Crystal  Symmetry  Case  Method  Remark  Result  expt.
Y2AlSi2  #71  (001)-plane biaxial strain: +1.5%, cell clamped out of plane  DFT (PBE)  -  mean density of states in a window of roughly ±0.2 eV centred on E_F 0.482 states/eV per atom  -
manganese germanium nitride  #156  -2% equibiaxial strain in (0001)  DFT-LDA  not the ground state  mean density of states in a window of roughly ±0.2 eV centred on E_F 0.526 states/eV per atom; mean Fermi velocity ⟨v_F⟩ 2.330 10⁵ m/s; spin polarisation in the vicinity of the Fermi level -44.26 %; maximum local spin moment 1.825 Bohr magnetons  unstrained MnGeN2 (Pna21): ordered moment = 3.5 μB (for Mn, 298 K)
Li3AuBr4  I4/mmm  -  PW91  -  mean density of states in a window of roughly ±0.2 eV centred on E_F 0.087 states/eV per atom  -
ordered Ta0.5Nb0.5N  #59  -  r²SCAN+rVV10  -  mean density of states in a window of roughly ±0.2 eV centred on E_F 0.400 states/eV per atom  -
MnFeCo6  P4/mmm  -  DFT-LDA  -  mean density of states in a window of roughly ±0.2 eV centred on E_F 1.551 states/eV per atom; spin polarisation in the vicinity of the Fermi level 27.01 %; maximum local spin moment 1.968 Bohr magnetons  -
MgAl2CGe  #156  under 3 GPa pressure  DFT (PBEsol)  -  mean density of states in a window of roughly ±0.2 eV centred on E_F 0.188 states/eV per atom  -
SrAl2NbO6  #121  -  DFT (PBEsol)  -  mean density of states in a window of roughly ±0.2 eV centred on E_F 0.491 states/eV per atom  -
Sn2SSe3  P3m1  -  PBE+D3(BJ)  -  mean density of states in a window of roughly ±0.2 eV centred on E_F 0.399 states/eV per atom  -